First-principles data

Calculations on the 10 O atoms (those within 4 Å of the defect) at an O vacancy (charge +2; the missing O was bonded to 1 In, 1 Ga and 1 Zn; nearest metals In at 1.7 Å, Zn at 2.1 Å, Zn at 3.0 Å, Ga at 3.1 Å and Ga at 3.4 Å) in a-InGaZnO4 with r2SCAN meta-GGA (remark: not checked against measurements; a learned potential made the glass; includes a lasting rearrangement of the glass; without the cell's charged background, about 0.2 eV higher per unit of positive charge) yield a mean initial-state O 1s binding-energy shift (relative to the same atoms without the defect) of -0.10 eV.